DFT results

## Mg3CdZn2O6 (magnesium cadmium zinc oxide) in P3m1
SevenNet-l3i5 (machine-learned potential) results
remark: without LO-TO splitting
highest zone-center phonon: 594 cm⁻¹

## Pb2TiSnO6 (lead titanium tin oxide) in P4/mmm
DFT-PBE results
volume: 13 Å³ per atom

## Se1 Te1 Ti1, 2D form, on the lattice of ZrSeTe
DFT (r2SCAN) results
remark: doubtful
electron affinity: 5.0 eV

## LaIn2 in Imma
DFT-PBEsol results
volume: 27 Å³ per atom

## Zr-Ag compound Zr2Ag in I4/mmm, +2% uniaxial strain along [100]
DFT-PBE results
computed band gap: 0.0 eV

## BaSrGa10 in P6/mmm
PET-OMAD-S (machine-learned potential) results
volume: 21 Å³ per atom

## Sr2GaNbO6 (strontium gallium niobium oxide) in P4/mmm
SevenNet-l3i5 (machine-learned potential) results
volume: 13 Å³ per atom

## RbC8 in P6/mmm, -2% biaxial strain in the (0001) plane
PBE+D3 results
volume: 13 Å³ per atom

## Ge2 O8 Ti1 Zr1 in P2, -1.5% biaxial strain in the (001) plane
DFT-PBE results
electron effective mass: 1.47 electron masses

## Cl1 P1 W1, 2D form
DFT-PBEsol results
lattice constant a: 3.113 Å
mean distance to the nearest neighbour: 2.453 Å
height between the outermost atoms: 3.351 Å
shortest distance from Cl to its first shell of neighbours: 2.470 Å
longest distance from Cl to its first shell of neighbours: 2.470 Å

## As1 Cl1 Fe1 Zn1 in Cm
PBE+D3(BJ) results
volume: 22 Å³ per atom

## ZnTe in F-43m, +1.6% uniaxial strain along [001], other dimensions held
DFT-PBE results
remark: doubtful
static dielectric constant: 12
observed: unstrained ZnTe (cubic, F-43m): static permittivity = 10.4 (300 K)

## MoGe (molybdenum germanide) in P2_13
DFT-PBEsol results
volume: 15 Å³ per atom

## HgZnTe2 (mercury zinc telluride) in P3m1
DFT-PBEsol results
volume: 31 Å³ per atom

## InScN2 (indium scandium nitride) in Pna2_1, -2.4% uniaxial strain along [100]
DFT-PBEsol results
energy relative to the unstrained cell: 3.108 meV/atom
uniaxial stress, positive in tension: -2.729 GPa

## MgCoO2 (magnesium cobalt oxide) in R-3m, at 8 GPa
DFT (r2SCAN) results
largest spin moment on one atom: 2.557 μB